Computed values

We ran DFT-r2SCAN on YAl3N4 [Cm] (at 300 K) and found that its upper cut-off frequency enclosing 50% of the integrated spectral thermal conductivity κ(ω) is 109 cm^-1 and its upper cut-off frequency enclosing 90% of the integrated spectral thermal conductivity κ(ω) is 319 cm^-1.
We ran DFT-r2SCAN on Y2Ag2SeS3 [Cm] (at 300 K) and found that its upper cut-off frequency enclosing 50% of the integrated spectral thermal conductivity κ(ω) is 34 cm^-1 and its upper cut-off frequency enclosing 90% of the integrated spectral thermal conductivity κ(ω) is 122 cm^-1.
We ran DFT-r2SCAN on SrMgAsF [P4/nmm] (at 300 K) and found that its upper cut-off frequency enclosing 50% of the integrated spectral thermal conductivity κ(ω) is 67 cm^-1 and its upper cut-off frequency enclosing 90% of the integrated spectral thermal conductivity κ(ω) is 245 cm^-1.
We ran DFT-r2SCAN on AuS3SnY [Pnma] (600 K) and found that its upper cut-off frequency enclosing 50% of the integrated spectral thermal conductivity κ(ω) is 28 cm^-1 and its upper cut-off frequency enclosing 90% of the integrated spectral thermal conductivity κ(ω) is 117 cm^-1.
When Ba3Ir2MgO9 [P-3m1] (600 K) is calculated with DFT-r2SCAN, the upper cut-off frequency enclosing 50% of the integrated spectral thermal conductivity κ(ω) is 66 cm^-1 and the upper cut-off frequency enclosing 90% of the integrated spectral thermal conductivity κ(ω) is 158 cm^-1.
When AuSe2Y [Pmn21] (300 K) is calculated with r²SCAN+rVV10, the upper cut-off frequency enclosing 50% of the integrated spectral thermal conductivity κ(ω) is 52 cm^-1 and the upper cut-off frequency enclosing 90% of the integrated spectral thermal conductivity κ(ω) is 126 cm^-1.
When wollastonite (CaO3Si) [P-1] (300 K) is calculated with DFT-r2SCAN, the upper cut-off frequency enclosing 50% of the integrated spectral thermal conductivity κ(ω) is 71 cm^-1 and the upper cut-off frequency enclosing 90% of the integrated spectral thermal conductivity κ(ω) is 218 cm^-1.
We ran DFT-r2SCAN on Er2O2S [P-3m1] (300 K) and found that its upper cut-off frequency enclosing 50% of the integrated spectral thermal conductivity κ(ω) is 70 cm^-1 and its upper cut-off frequency enclosing 90% of the integrated spectral thermal conductivity κ(ω) is 148 cm^-1.
When CaGa2S4 [Fddd] (at 600 K) is calculated with DFT-r2SCAN, the upper cut-off frequency enclosing 50% of the integrated spectral thermal conductivity κ(ω) is 40 cm^-1 and the upper cut-off frequency enclosing 90% of the integrated spectral thermal conductivity κ(ω) is 91 cm^-1.
We ran r²SCAN+rVV10 on In2MgTe4 [R-3m] (300 K) and found that its upper cut-off frequency enclosing 50% of the integrated spectral thermal conductivity κ(ω) is 34 cm^-1 and its upper cut-off frequency enclosing 90% of the integrated spectral thermal conductivity κ(ω) is 60 cm^-1.
We ran DFT-r2SCAN on AlO4V [Cmcm] (300 K) and found that its upper cut-off frequency enclosing 50% of the integrated spectral thermal conductivity κ(ω) is 119 cm^-1 and its upper cut-off frequency enclosing 90% of the integrated spectral thermal conductivity κ(ω) is 306 cm^-1.
We ran DFT-r2SCAN on BaLu2O4 [Pnma] (600 K) and found that its upper cut-off frequency enclosing 50% of the integrated spectral thermal conductivity κ(ω) is 59 cm^-1 and its upper cut-off frequency enclosing 90% of the integrated spectral thermal conductivity κ(ω) is 137 cm^-1.
When B3InO9Sr3 [R-3] (300 K) is calculated with DFT-r2SCAN, the upper cut-off frequency enclosing 50% of the integrated spectral thermal conductivity κ(ω) is 52 cm^-1 and the upper cut-off frequency enclosing 90% of the integrated spectral thermal conductivity κ(ω) is 139 cm^-1.
When B2NiO6V [P-1] (600 K) is calculated with r²SCAN+U, the upper cut-off frequency enclosing 50% of the integrated spectral thermal conductivity κ(ω) is 127 cm^-1 and the upper cut-off frequency enclosing 90% of the integrated spectral thermal conductivity κ(ω) is 307 cm^-1.
We ran DFT-r2SCAN on MnHC2O3 [P21/c] (300 K) and found that its upper cut-off frequency enclosing 50% of the integrated spectral thermal conductivity κ(ω) is 53 cm^-1 and its upper cut-off frequency enclosing 90% of the integrated spectral thermal conductivity κ(ω) is 151 cm^-1.
We ran DFT-r2SCAN on beta-NNbO (600 K) and found that its upper cut-off frequency enclosing 50% of the integrated spectral thermal conductivity κ(ω) is 109 cm^-1 and its upper cut-off frequency enclosing 90% of the integrated spectral thermal conductivity κ(ω) is 324 cm^-1.
When AlInO6Ru [P-31c] (600 K) is calculated with DFT-r2SCAN, the upper cut-off frequency enclosing 50% of the integrated spectral thermal conductivity κ(ω) is 78 cm^-1 and the upper cut-off frequency enclosing 90% of the integrated spectral thermal conductivity κ(ω) is 204 cm^-1.
When orthorhombic-I HfO2 [Pbca] (600 K) is calculated with DFT-r2SCAN, the upper cut-off frequency enclosing 50% of the integrated spectral thermal conductivity κ(ω) is 71 cm^-1 and the upper cut-off frequency enclosing 90% of the integrated spectral thermal conductivity κ(ω) is 219 cm^-1.
When columbite CoNb2O6 (300 K) is calculated with r²SCAN+U, the upper cut-off frequency enclosing 50% of the integrated spectral thermal conductivity κ(ω) is 68 cm^-1 and the upper cut-off frequency enclosing 90% of the integrated spectral thermal conductivity κ(ω) is 191 cm^-1.
When GeNa2O6Te [P-31c] (300 K) is calculated with DFT-r2SCAN, the upper cut-off frequency enclosing 50% of the integrated spectral thermal conductivity κ(ω) is 80 cm^-1 and the upper cut-off frequency enclosing 90% of the integrated spectral thermal conductivity κ(ω) is 185 cm^-1.
When BiCaClO2 [P21/m] (300 K) is calculated with DFT-r2SCAN, the upper cut-off frequency enclosing 50% of the integrated spectral thermal conductivity κ(ω) is 43 cm^-1 and the upper cut-off frequency enclosing 90% of the integrated spectral thermal conductivity κ(ω) is 276 cm^-1.
We ran r²SCAN+rVV10 on Br10PdY6 [P-1] (600 K) and found that its upper cut-off frequency enclosing 50% of the integrated spectral thermal conductivity κ(ω) is 23 cm^-1 and its upper cut-off frequency enclosing 90% of the integrated spectral thermal conductivity κ(ω) is 99 cm^-1.
We ran DFT-r2SCAN on Gd2OSe2 [Pnma] (600 K) and found that its upper cut-off frequency enclosing 50% of the integrated spectral thermal conductivity κ(ω) is 41 cm^-1 and its upper cut-off frequency enclosing 90% of the integrated spectral thermal conductivity κ(ω) is 140 cm^-1.
When F4LiY [I41/a] (300 K) is calculated with DFT-r2SCAN, the upper cut-off frequency enclosing 50% of the integrated spectral thermal conductivity κ(ω) is 57 cm^-1 and the upper cut-off frequency enclosing 90% of the integrated spectral thermal conductivity κ(ω) is 188 cm^-1.